First-principles data

[r2SCAN + SOC] CaS2O7 [P-1, #2], positive charge carriers (holes) (remark: The holes are so heavy that they may hop rather than move in bands, which the calculation assumes): peak relaxation-time-normalized power factor at 300 K = 2.1 ×10¹⁰ W/(m K² s), peak relaxation-time-normalized power factor at 600 K = 2.2 ×10¹⁰ W/(m K² s), peak relaxation-time-normalized power factor at 900 K = 2.4 ×10¹⁰ W/(m K² s)
[r2SCAN+rVV10] Lu2CdSe4 [Fd-3m, #227], at 600 K: median free path of the heat carriers = 49 nm, median group velocity of heat-carrying phonons = 1.8 km/s, median phonon lifetime (heat-carrying modes) = 28 ps